{"compound": "magnesium nickel arsenide MgNi3As2", "space_group": "C2/m, monoclinic", "method": "r²SCAN", "volume [Å³/atom]": 14}
{"compound": "francium platinum hydride Fr2PtH6", "space_group": "Fm-3m, cubic", "method": "r²SCAN", "volume [Å³/atom]": 21}